First-principles data

Crystal, Space group, System, Functional, Remark, Result
tetragonal Co5Mn4, I4/mmm, +1.2% [100] uniaxial strain, r2SCAN meta-GGA, -, calculated band-gap energy 0.00 eV
β-CuRbC2, -, -, PET-MAD-S 1.6+D3(BJ) (machine-learned potential), -, bulk modulus 34 GPa
monoclinic SnInCd2, P2_1/m, -, MACE-MPA-0 (machine-learned potential), -, enthalpy of formation 0.04 eV atom⁻¹
Ba2AlSbO6, Fm-3m, on the lattice of Sr2AlSbO6, DFT (PBEsol), -, calculated Eg^dir 2.252 eV
trigonal Ga3In3P2As4, P3m1, -, r2SCAN meta-GGA, -, enthalpy of formation -0.39 eV atom⁻¹
rhombohedral PbLa2CaO6, R-3, -, HSE06 hybrid DFT, -, density ρ 6.660 g/cm3; mean nearest-neighbor separation 2.218 Å; unit cell dimension a 6.042 Å; unit-cell parameter c 14.69 Å; avg. NN distance at the Pb site (6 neighbors) 2.165 Å
rhombohedral B5P2Bi2Sb, R3m, "(11-20) biaxial strain, ε = -3.6%", HSE06 hybrid DFT, doubtful: the gap is so narrow that the bands may be crossed or inverted, calculated Eg^dir 0.851 eV
trigonal Cr3Ti3C4, P3m1, -, r2SCAN meta-GGA, -, magnetization M 0.62 Bohr magnetons per atom
rhombohedral Mn4Hg3S3Te4, R3m, -, PBEsol+DMFT, -, largest long-lived d-shell local moment in the paramagnetic state 4.562 Bohr magnetons; largest instantaneous d-shell magnetic moment 4.600 Bohr magnetons
Al4C2SSe, I-4, -, SOGGA, -, CBM effective mass 0.30 m_0
hexagonal Bi2NiNb6, P-62m, -, HSE06 hybrid DFT, -, mean atomic volume 18.8 Å3/atom
trigonal Sn6Au3Pd, P3m1, -, optB86b-vdW, "doubtful: the average over energy may be far from the value at the Fermi level itself, and can even change the other way", D(E) averaged from about 0.2 eV below to about 0.2 eV above EF 0.425 states/eV per atom
triclinic Pd8Se7S, P1, -, BEEF-vdW, "doubtful: the average over energy may be far from the value at the Fermi level itself, and can even change the other way", D(E) averaged from about 0.4 eV below to about 0.4 eV above EF 0.404 states/eV per atom
monoclinic Sr2CuPBi, P2_1/m, -, DFT (PBEsol), -, mean atomic volume 28.7 Å3/atom
Co2Ag2Cu3, I4mm, -, r2SCAN meta-GGA, -, largest on-site spin moment 2.067 Bohr magnetons
tetragonal CuFe2Cr, I4/mmm, -, DFT (PBEsol), doubtful, D(E) averaged from about 0.2 eV below to about 0.2 eV above EF 0.733 states/eV per atom; mean carrier speed at the Fermi energy 2.920 10⁵ m/s; spin polarization P close to the Fermi level -31.47 %; Hill-averaged shear modulus GH 104.7 GPa; Hill-averaged Young's modulus 265.7 GPa; second-order elastic constant C11 274.1 GPa
wurtzite-stannite HgAg2GeS4, -, -, mBEEF, -, photon energy at which the absorption coefficient reaches 10 μm⁻¹ 2.361 eV; reflectance (589 nm) 24.16 %; n at 589 nm 2.889; optical extinction coefficient at a wavelength of 589 nm 0.335; n at 193 nm 2.181; optical extinction coefficient at a wavelength of 193 nm 1.335
trigonal Ga2NbZr3C2, P-3m1, "P-3m1-type order, 0% pairs of dissimilar atoms", MACE-MPA-0 (machine-learned potential), -, mean atomic volume 16.4 Å3/atom
monoclinic LuYH2O2S2, Pm, "(001) biaxial strain, ε = +1.2%", DFT (PBEsol), -, hole conductivity effective mass (directional harmonic mean) 1.008 m_0; median photon energy of the optical transitions 6.431 eV; strain energy per atom 1.649 meV per atom; average of the two in-plane principal stresses (tension taken as positive) 1.661 GPa
tetragonal NiCa2O3Br, P4/nmm, -, HSE06+D3(BJ), -, mean atomic volume 14.2 Å3/atom
Ti2Si2MoC5, P3m1, -, HSE06 hybrid DFT, -, calculated band-gap energy 0.00 eV
triclinic CH3F2NOS, P-1, "(100) biaxial strain, ε = -2%", HSE06+D3, -, calculated band-gap energy 6.97 eV
C2H3AuClN, P21/m, at 0.5 GPa, SevenNet-l3i5+D3(BJ) (machine-learned potential), -, mean atomic volume 13.0 Å3/atom
In4Al2P3Sb2As, R3, -2.25% biaxial strain in the (10-10) plane, PET-OMat-S+D3(BJ) (machine-learned potential), -, strain energy per atom 8.484 meV per atom; average of the two in-plane principal stresses (tension taken as positive) -2.205 GPa
SmRhP, I41md, -, r2SCAN meta-GGA, -, magnetization M 1.80 Bohr magnetons per atom
rhombohedral NiTi3Te6, R-3, -, DFT (PBEsol), without LO-TO splitting, highest optical phonon frequency at Γ 273 cm^-1
orthorhombic Ga2PtLa, Cmmm, "(010) biaxial strain, ε = -1.5%", r2SCAN meta-GGA, -, distance from platinum to the furthest atom in its first coordination sphere 2.934 Å; relative change in the (010) interplanar spacing 0.856 %
trigonal HfSn4S4Se6, P3m1, -, HSE06+D3, -, calculated band-gap energy 1.42 eV
monoclinic Sn3MgSr2, Cm, -, r2SCAN meta-GGA, -, bulk modulus 37 GPa
tetragonal MgCu2Sr2O2Se2, I4/mmm, external pressure of 8 GPa, r2SCAN meta-GGA, -, mean atomic volume 15.4 Å3/atom
Ti2Fe3Al, P4/mmm, -, WC, -, mean atomic volume 12.2 Å3/atom
rhombohedral LaBaNO, R3m, "(0001) biaxial strain, ε = -2.4%", MACE-MPA-0 (machine-learned potential), -, strain energy per atom 13.07 meV per atom; average of the two in-plane principal stresses (tension taken as positive) -4.526 GPa